Simulation summary

formula & symmetry & case & theory & remark & result \\
\hline
Ag & Fm-3m & Ru migration by the vacancy mechanism, on Ag's site, paired with a vacancy of Ag & r2SCAN & - & Bader charge on Ru in the most stable configuration 0.06 e; magnetic moment of Ru in the lowest-energy state 1.64 μB; ΔV_rel (ground state) -8.4 Å^3; d_min(Ru-Ag) in the lowest-energy configuration 2.87 Å \\
hydroxylated monoclinic HfO2(-111), with 2.3 terminal OH, 2.3 bridging OH and 2.3 H2O per nm² & - & Ru atom (bonded to 4 O, and to 2 O of the surface) of intact adsorbed RuO4, coverage 0.76 per nm² & r2SCAN on r2SCAN+rVV10 geometries & a bond of the surface opens; less sure, as electrons probably drifted into a level that the hole pulls down & Bader atomic charge q(Ru) in the core-hole final state, hole charge counted 1.72 e; Bader electrons gained by the adsorbate upon core-hole creation (overestimates the charge transfer) 0.78 \\